Calculated properties

In experiments on AlN (P63mc), the electron affinity is 1.9 eV.
Task: estimate the HSE result for a (110)-oriented surface of AlN in P42/mnm, no. 136 (13.1-Å-thick slab).
Answer: electron affinity 2.8 eV

Task: estimate the optB88-vdW result for MoWTaSi6 in I4mm, no. 107.
Answer: density of states within about 0.4 eV of the Fermi level 0.211 states/eV per atom

Q: What does mBEEF give for HgCd2S2Se in Imm2, no. 44 (remark: doubtful: it includes the strain energy of another functional's geometry)?
A: The formation energy is -0.5 eV per atom.

Task: estimate the r2SCAN+SOC result for a neutral Cu-on-Pd antisite defect (next to 6 Cu, 3 In and 3 Pd) in In2Cu3Pd4 in C2/m, no. 12 (pure-element reservoirs, 36-atom supercell) (remark: doubtful: it includes the strain energy of another functional's geometry).
Answer: formation energy 0.7 eV

Task: estimate the HISS result for a neutral vacant In site in GaInScN3 in Cc, no. 9 (supercell size: 36 atoms).
Answer: computed gap between filled and empty levels 2.021 eV, net spin moment of the cell 3 μB and largest spin moment on one atom 0.700 μB

Q: What does r2SCAN+D3(BJ) give for a (110)-oriented surface of half-Heusler ZnLiAs (12.5-Å-thick slab)?
A: The surface energy is 0.8 J/m².

When bulk AsSBr (phase not stated) is measured, the optical gap is 2.67 eV (absorption edge).
Task: estimate the DFT-LDA result for a 2D form of AsSBr in P21/m, no. 11 (1 monolayer).
Answer: computed band gap 1.5 eV

Task: estimate the GGA-PBEsol result for neutral interstitial Sb in AgKCsSb in P21/m, no. 11 (pure-element reservoirs, 32-atom supercell).
Answer: formation energy 1.2 eV

Q: What does GAM give for ordered Ta0.5Nb0.5Ru3 in P4/mmm, no. 123?
A: The volume is 15 Å³ per atom.

Task: estimate the r2SCANh result for Mg2CaPAs in P3m1, no. 156.
Answer: computed widest gap near the Fermi level 2.218 eV and computed gap between filled and empty levels 2.218 eV

Task: estimate the r²SCAN result for a neutral vacant Sc site in Pt2Sc2Mg in P4/mbm, no. 127 (supercell size: 30 atoms).
Answer: density of states within about 0.4 eV of the Fermi level 0.642 states/eV per atom

Q: What does GGA-PBEsol give for ordered Sr0.375Ca0.625 in R-3m, no. 166?
A: The elastic constant C33 is 32.34 GPa, the elastic constant C44 is 6.86 GPa, the Poisson's ratio (Hill average) is 0.287, the longitudinal speed of sound in a polycrystal is 3.454 km/s, the transverse speed of sound in a polycrystal is 1.887 km/s and the elastic Debye temperature is 176.7 K.